Crystal, Space group, Case, Theory, Remark, Isotropic ¹⁷O hyperfine constant A_iso [MHz], Anisotropic part b of the ¹⁷O hyperfine interaction (A∥ = a_iso + 2b) [MHz], ¹⁷O quadrupole coupling constant [MHz], N↑ − N↓ in the atom's Voronoi cell [electrons]
baddeleyite-type HfO2, -, "O(i)–Sn(Hf), charge +1, spin 1/2, about C1 symmetry, nucleus: O with 3 Hf at 2.03 to 2.11 Å, 4.65 Å from the atom with the most spin", PBEsol on HSE06 geometries, -, -3.10, -4.09, -0.56, 0.025
monoclinic ZrO2, P21/c, "Ge on Zr's site next to Nb on Zr's site, charge 0, spin 1/2, about C1 symmetry, nucleus: O with 3 Zr at 2.10 to 2.22 Å, 2.42 Å from the atom with the most spin", PBEsol on HSE06 geometries, this charge is never the stable one, -31.2, -8.43, -1.10, 0.066